At the BEEF-vdW level, a neutral N vacancy (next to 2 In and 4 Sc) in YSc4In3N8 [C2/m] (32-atom cell, from the pure elements) (remark: doubtful: it includes the strain energy of another functional's geometry) shows a ΔEf of 2.44 eV.
At the DFT (LDA) level, an I dopant on a S site (site 3 of 5) in a sheet of Mo₃S₅Te (1/15 substitution) (remark: doubtful: the moment doesn't fit the electron count, so bands are partly filled on this k-mesh) shows a net spin magnetic moment per cell of 0.793 Bohr magnetons and a highest spin moment of any atom of 0.301 Bohr magnetons.
According to vdW-DF, the (100) face of SrNiAs₂ [Cmcm] (8.7 Å slab) (remark: doubtful: it includes the strain energy of another functional's geometry) has a surface energy σ of 0.89 J m⁻².
At the r2SCAN+SOC level, a neutral vanadium-site vacancy (site 4 of 4) in V₁₅Ru [Pm3̄m] (ruthenium-rich, 32 atoms/cell) shows a ΔEf of 2.73 eV.
At the DFT-PBEsol level, a neutral Cu-site vacancy (next to 12 Cu) in Cu₇Ge [Fm3̄m] (32 atoms per supercell) shows a density of states N(E) averaged over approximately EF ± 0.4 eV of 0.288 states/eV per atom.
According to DFT-PBEsol, a Ga dopant on a Sn site (site 1 of 3) in Sn₃Sb₄ [C2/m] (1/18 substitution) has an a-axis length of 7.462 Å, a lattice parameter b of 4.301 Å, a lattice constant c of 25.03 Å, an avg. dopant–NN distance (6 neighbors) of 2.967 Å and a relative change in volume per atom of -0.748 %.
At the LAK level, PdInPb [Ima2] shows a density of states N(E) averaged over approximately EF ± 0.4 eV of 0.407 states/eV per atom.
At the DFT-r2SCAN level, Rh substituting for Cu in stannite Cu2ZnSiTe4 [I-42m] (1 in 10) shows an a-axis length of 5.973 Å, a lattice constant c of 11.94 Å, an avg. dopant–NN distance (4 neighbors) of 2.546 Å and a relative change in volume per atom of 0.152 %.